Simulation summary

r²SCAN+U+rVV10 gives CoSn₂O₆ (P2) a maximum atomic magnetic moment μ_max of 1.04 Bohr magnetons, a saturation magnetisation μ_0M_s of 0.03 T and an E(lowest non-FM order) − E(FM) of -16 meV per magnetic atom.